Calculated properties

PET-OMat-S (machine-learned potential) run on NaInO2 (R-3m) finished: lattice thermal conductivity (κxx + κyy + κzz)/3 at 300 K = 8.017 W/(m K), lattice thermal conductivity κ⊥ (normal to c) at 300 K = 10.25 W/(m K), lattice thermal conductivity in the c direction at 300 K = 3.557 W/(m K), orientation-averaged phonon thermal conductivity at 300 K for isotopically pure material = 8.024 W/(m K)
DFT (r2SCAN) run on GaBP2 (P3m1) finished: B0 = 111 GPa
DFT (PBEsol) run on ordered Ga0.5Al0.5As (I-42d), with the lattice vectors of GaAlP2 (remark: doubtful) finished: electron band mass = 0.30 m₀
DFT (PBEsol) run on NbW2 (P-3m1) finished: V/N = 16.2 Å³/atom
DFT (r2SCAN) run on Be (P6_3/mmc), ε_biax = +0.75% in the (10-10) plane finished: electronic density of states near the Fermi level (within about 0.2 eV) = 0.057 states/eV per atom, orientationally averaged unscreened plasma frequency = 5.805 eV, (ρλ)_avg over directions = 19.71 10⁻¹⁶ Ω m², E_strained − E_unstrained = 0.924 meV atom⁻¹, mean in-plane stress σ∥ (positive = tensile) = 2.493 GPa
DFT (PBEsol) run on W3Ag (Pm-3m) finished: electronic density of states near the Fermi level (within about 0.2 eV) = 0.538 states/eV per atom, average Fermi velocity = 6.400 10⁵ m/s, orientationally averaged unscreened plasma frequency = 6.472 eV, (ρλ)_avg over directions = 8.165 10⁻¹⁶ Ω m²
PW91 run on antifluorite Rb2S (Fm-3m), +2.25% uniaxial strain along [001] (remark: doubtful) finished: harmonic mean of the directional hole effective masses = 2.748 m₀
DFT-LDA run on K4ClF3 (Pm-3m) (remark: doubtful: it includes the strain energy of another functional's geometry) finished: mixing enthalpy with respect to Fm-3m KCl and Fm-3m KF = 117.3 meV atom⁻¹